Calculations on the gas-phase dissociative electron attachment e⁻ + PO2Br → PO2 + Br⁻ with r2SCAN-D4//ωB97X-D3(BJ) (remark: not checked against measurements) yield a thermodynamic energy threshold E_thr at 0 K of -0.49 eV.

Calculations on the gas-phase dissociative ionization e⁻ + TiMe → Ti⁺ + CH3 + 2 e⁻ with r2SCAN-D4//ωB97X-D3(BJ) (remark: not checked against measurements) yield a thermodynamic energy threshold E_thr at 0 K of 8.89 eV.

Calculations on the gas-phase ion-pair formation e⁻ + Nb(OMe)3 → Nb(OMe)2⁺ + OCH3⁻ + e⁻ with B2GP-PLYP-D3(BJ)//ωB97X-D3(BJ) (remark: not checked against measurements) yield a thermodynamic energy threshold E_thr at 0 K of 9.37 eV.

With B2GP-PLYP-D3(BJ)//ωB97X-D3(BJ), we obtain for the gas-phase dissociative ionization e⁻ + (CF3)2CHOH → CF3CH(CF2)OH + F⁺ + 2 e⁻ (parent molecule: hexafluoroisopropanol) (remark: this method's mean absolute error is over its lab check's limit) a thermodynamic energy threshold E_thr at 0 K of 22.58 eV.

Calculations on the gas-phase dissociative ionization e⁻ + InClI2 → InClI + I⁺ + 2 e⁻ with r2SCAN-D4//ωB97X-D3(BJ) (remark: not checked against measurements) yield a thermodynamic energy threshold E_thr at 0 K of 12.90 eV.

Calculations on the gas-phase dissociative electron attachment e⁻ + BCl(OMe) → BCl⁻ + OCH3 with PBE0-D3(BJ)//ωB97X-D3(BJ) (remark: not checked against measurements) yield a thermodynamic energy threshold E_thr at 0 K of 4.15 eV.

Calculations on the gas-phase dissociative electron attachment e⁻ + Al(OEt)3 → Al(OEt)2 + OEt⁻ with r2SCAN-D4//ωB97X-D3(BJ) (remark: not checked against measurements) yield a thermodynamic energy threshold E_thr at 0 K of 3.08 eV.

With CCSD(T)//ωB97X-D3(BJ), we obtain for Zn(SH)(g) + e⁻ → Zn(g) + SH⁻(g) (remark: not checked against measurements) a thermodynamic energy threshold E_thr at 0 K of -1.04 eV.